{"compound": "H5 Na4 Rh1", "space_group": "No. 79", "method": "DFT-HSE06", "theoretical bandgap energy [eV]": 0.00}
{"compound": "Fe2O2F", "space_group": "C2/c", "method": "DFT-r2SCAN", "theoretical bandgap energy [eV]": 0.42}